Computed values

Calculations on CdCu4S8Sn2Zn (C2, no. 5) (-2% biaxial strain parallel to (001)) with PBEsol yield an energy relative to the unstrained structure of 6.583 meV per atom and an average of the two in-plane principal stresses (tension taken as positive) of -2.532 GPa.